When triclinic NpUBa$_2$O$_6$ (space group P$\bar{1}$, #2) is calculated with r²SCAN+U, the hole mass 12° off [1$\bar{1}$0] is 1.8 m_0, the hole mass 5° off [110] is 2.2 m_0 and the hole mass 12° off the ab-plane normal is 7.9 m_0.